| Crystal | Case | Theory | Remark | Result |
|---|---|---|---|---|
| pristine (100) surface of TiN | reaction C8H17S* → C8H16 + SH* at a full inhibitor layer of 1-octanethiol (bound by OctSH → C8H17S* + ½ H2; 5.6 per nm²), surface cell area 1.78 nm² | r2SCAN+rVV10 | this method missed its lab check on layers' densities and losses | activation barrier 3.10 eV; reaction energy (to the adsorbed products) 1.40 eV; reaction energy (to the separated products) 2.05 eV; desorption energy of the gaseous product 0.66 eV |
| OH/H-terminated Si(100)-(2×1) (one of each per dimer, all OH on the same side of the dimer row) | reaction Si-H* + MoCl5 → Si-Cl* + MoHCl4 at a full inhibitor layer of (dimethylamino)trimethylsilane (bound by SiMe3(NMe2) + H* → SiC3H9* + C2H7N; 3.4 per nm²), less one molecule per cell,, surface cell area 1.18 nm² | r2SCAN+rVV10 | not checked against measurements; an electron may have moved between the precursor and the surface; an unconfirmed saddle | activation barrier (from the adsorbed state) 1.52 eV |
| methylated a-SiO2 (SiOCH model) with 2.8 Si-CH3 and 1.4 OH per nm² | reaction C2H3O2* + N2H4 → AcOH + NHNH2* at a full inhibitor layer of acetic acid (bound by AcOH + OH* → C2H3O2* + H2O; 0.7 per nm²), surface cell area 1.45 nm² | r2SCAN+rVV10 | this method missed its lab check on layers' densities and losses; a higher saddle may lie on the way; one patch of a glass that a learned potential made; the slab may have a lower form | activation barrier (from the adsorbed state) 0.80 eV; transition-state energy (relative to the separated reactants) 0.23 eV |
| amorphous HfO2 with 6.7 OH/nm² | reaction O-H* + Hf(OiPr)4 → O-Hf(OiPr)3* + iPrOH (Hf(OiPr)4 = tetraisopropoxohafnium) at a full inhibitor layer of aniline (bound by aniline + OH* → C6H6N* + H2O; 4.2 per nm²), less one molecule per cell,, surface cell area 1.19 nm² | optB88-vdW//r2SCAN+rVV10 | not checked against measurements; crowded by its periodic images; from a constrained structure, not a true saddle; one patch of a glass that a learned potential made; the true top may be higher | activation barrier (from the adsorbed state) 0.84 eV |
| non-crystalline Si3N4 with 4.3 surface NH2 and 4.3 surface NH per square nanometer | reaction N-H* + NiCp2 → N-Ni(C5H5)* + CpH (NiCp2 = bis(cyclopentadienyl)nickel), surface cell area 1.16 nm² | rev-vdW-DF2//r2SCAN+rVV10 | r2SCAN+rVV10 missed its lab check on barriers; a lower path may exist; a spin crossing wasn't calculated; its edge-sharing tetrahedra may be unusually reactive; one patch of a glass that a learned potential made; the slab has a lower form | activation barrier (from the adsorbed state) 1.14 eV; transition-state energy (relative to the separated reactants) 0.52 eV |
| bare Ru(0001) surface | reaction C3H4F3S* → C3H3F3 + SH* at a full inhibitor layer of CF3C2H4SH (bound by CF3C2H4SH → C3H4SF3* + ½ H2; 5.7 per nm²), surface cell area 1.57 nm² | optB88-vdW//r2SCAN+rVV10 | r2SCAN+rVV10 missed its lab check on layers' densities and losses | activation barrier 1.94 eV; reaction energy (to the adsorbed products) 1.31 eV; reaction energy (to the separated products) 1.73 eV; desorption energy of the gaseous product 0.42 eV |
| F-terminated amorphous Al2O3 (7.2 F nm⁻²) | reaction Ru(EtCp)2 → Ru(EtCp)* + EtCp* (Ru(EtCp)2 = bis(ethylcyclopentadienyl)ruthenium), surface cell area 1.11 nm² | optB88-vdW//r2SCAN+rVV10 | r2SCAN+rVV10 missed its lab check on barriers; an unconfirmed saddle; crowded by its periodic images; one patch of a glass that a learned potential made; the saddle may be that of another motion; the slab has a lower form | activation barrier (from the adsorbed state) 3.24 eV; transition-state energy (relative to the separated reactants) 1.84 eV |